Q: What does r²SCAN give for CuIn3 in Pnma?
A: The hyperbolic window width is 0.00 eV and the avg. Im ε$_{inter}$ for λ from 800 to 2500 nm is 94.

Q: What does r²SCAN give for Ni2RuZn in P4/mmm?
A: The hyperbolic window width is 0.00 eV and the avg. Im ε$_{inter}$ for λ from 800 to 2500 nm is 61.

Q: What does r²SCAN give for La3Cu3Au2 in Cmcm?
A: The hyperbolic window width is 0.00 eV and the avg. Im ε$_{inter}$ for λ from 800 to 2500 nm is 50.

Q: What does r²SCAN give for Au$_{3}$BaMg$_{9}$ in C2/m, No. 12?
A: The hyperbolic window width is 0.00 eV and the avg. Im ε$_{inter}$ for λ from 800 to 2500 nm is 54.

Task: estimate the r²SCAN result for CuGa$_{2}$LaRh in I$\bar{4}$m2, No. 119.
Answer: hyperbolic window width 0.00 eV and avg. Im ε$_{inter}$ for λ from 800 to 2500 nm 40

Q: What does r²SCAN give for Al$_{6}$Ti$_{7}$ in R$\bar{3}$m, No. 166?
A: The hyperbolic window width is 0.00 eV and the avg. Im ε$_{inter}$ for λ from 800 to 2500 nm is 44.

Task: estimate the r²SCAN result for DyHg$_{2}$ in P6/mmm, No. 191.
Answer: hyperbolic window width 0.00 eV and avg. Im ε$_{inter}$ for λ from 800 to 2500 nm 21

Task: estimate the r²SCAN result for Sc6As2P3Te in C2/m.
Answer: hyperbolic window width 0.00 eV and avg. Im ε$_{inter}$ for λ from 800 to 2500 nm 5.4

Q: What does r²SCAN give for Hf$_{2}$Ir$_{9}$Sc in P4/mmm, No. 123?
A: The hyperbolic window width is 0.00 eV and the avg. Im ε$_{inter}$ for λ from 800 to 2500 nm is 42.

Task: estimate the r²SCAN result for Ca$_{3}$Cu$_{3}$Zn in C2/m, No. 12.
Answer: hyperbolic window width 0.00 eV and avg. Im ε$_{inter}$ for λ from 800 to 2500 nm 39

Q: What does r2SCAN+rVV10 give for Mg2InSb2 in P-3m1?
A: The hyperbolic window width is 0.00 eV and the avg. Im ε$_{inter}$ for λ from 800 to 2500 nm is 11.

Q: What does r²SCAN give for Pd8BAs2 in C2/m?
A: The hyperbolic window width is 0.00 eV and the avg. Im ε$_{inter}$ for λ from 800 to 2500 nm is 32.

Task: estimate the r²SCAN result for CuSnY$_{2}$ in Amm2, No. 38.
Answer: hyperbolic window width 0.00 eV and avg. Im ε$_{inter}$ for λ from 800 to 2500 nm 24

Q: What does r²SCAN give for CaCu$_{5}$ in R32, No. 155?
A: The hyperbolic window width is 0.00 eV and the avg. Im ε$_{inter}$ for λ from 800 to 2500 nm is 44.

Task: estimate the r²SCAN result for Co$_{2}$La$_{7}$Zn$_{2}$ in Cmmm, No. 65.
Answer: hyperbolic window width 0.00 eV and avg. Im ε$_{inter}$ for λ from 800 to 2500 nm 37

Q: What does r²SCAN give for NiPtScZn in I$\bar{4}$m2, No. 119?
A: The hyperbolic window width is 0.00 eV and the avg. Im ε$_{inter}$ for λ from 800 to 2500 nm is 31.